clean (110) surface of In0.5Ga0.5As, surface Ga atom (bonded to 2 As, and to O of the adsorbate; 1.1 Å below the adsorbate-free surface's top heavy atom) beside reacted O3 (split into O2 (on As and Ga) and O (on As and Ga)), adsorbed at an areal density of 0.69/nm² | PBEsol ΔSCF on r2SCAN+rVV10 geometries (remark: its lab check passed, but had no case like this; the alloy is an ordered stand-in; other products may be lower) | Ga 2p3/2 binding energy shift relative to the substrate peak: 0.41 eV
bare GaAs(110), surface Ga atom (bonded to 3 As, and to N of the adsorbate; 0.1 Å below the adsorbate-free surface's top heavy atom; one of 2 alike) beside the adsorbed product of the step Ti(NMe2)4 → Ti(NMe2)3* + NMe2*, coverage 0.74 per nm² | PBEsol ΔSCF on r2SCAN+rVV10 geometries (remark: its lab check passed, but had no case like this; the product may have lower forms) | Ga 2p3/2 binding energy shift relative to the substrate peak: -0.22 eV
clean (10-10) surface of GaN, surface Ga atom (bonded to 3 N, and to O of the adsorbate; 0.1 Å below the adsorbate-free surface's top heavy atom) beside reacted AlMe2(OiPr) (split into C4H10AlO (on Ga and N) and CH3 (on Ga)), adsorbed at an areal density of 1.01/nm² | PBEsol ΔSCF on r2SCAN+rVV10 geometries (remark: its lab check passed, but had no case like this; other products may be lower) | Ga 2p3/2 binding energy shift relative to the substrate peak: 0.28 eV
hydroxylated β-Ga2O3(010) at a terminal OH coverage of 5.8 nm⁻² and a bridging OH coverage of 5.8 nm⁻², surface Ga atom (bonded to 4 O, and to O of the adsorbate; 1.9 Å below the adsorbate-free surface's top heavy atom) beside the adsorbed product of the step OH* + MeOH → OMe* + H2O, adsorbed at an areal density of 0.73/nm² | r2SCAN ΔSCF on r2SCAN+rVV10 geometries (remark: its lab check passed, but had no case like this; the product may have lower forms) | Ga 2p3/2 binding energy shift relative to the substrate peak: 0.07 eV | initial-state term of ΔE_B(Ga 2p3/2) relative to the substrate line: -0.05 eV | relaxation contribution to the Ga 2p3/2 chemical shift with respect to the substrate peak: 0.12 eV
non-crystalline InGaZnO4 carrying 6.9 OH per nm² of surface, surface Ga atom (bonded to 4 O; 1.7 Å below the adsorbate-free surface's top heavy atom) beside the adsorbed product of the step O-In(acac)2* + H2O → O-In(OH)(acac)* + Hacac (earlier: In(acac)3 binds at O-H and loses acac as Hacac), adsorbed at an areal density of 0.86/nm² | PBEsol ΔSCF on r2SCAN+rVV10 geometries (remark: its lab check passed, but had no case like this; one small patch, and a learned potential made the glass; the surface is metastable, as it has a lower form; the product may have lower forms) | Ga 2p3/2 binding energy shift relative to the substrate peak: -0.10 eV